Computed values

We ran r²SCAN+rVV10 on a shorted capacitor of tetragonal (P4mm) PbZr0.5Ti0.5O3 (001) between Co-ended CoAl(001) electrodes (17 cation planes thick, ending in (Zr,Ti)O2, ordered alloy, CsCl-type CoAl strained to fit the film, abrupt single-domain model, at the interface that the polarization points away from) (remark: not checked against measurements) and found that its areal density of contacts from the film's O to the electrode's Co is 12.6 per nm², its shortest length of contacts from the film's O to the electrode's Co is 1.86 Å, its mean length of contacts from the film's O to the electrode's Co is 1.86 Å, its areal density of contacts from the film's Zr to the electrode's Co is 12.6 per nm², its shortest length of contacts from the film's Zr to the electrode's Co is 2.94 Å and its mean length of contacts from the film's Zr to the electrode's Co is 2.94 Å.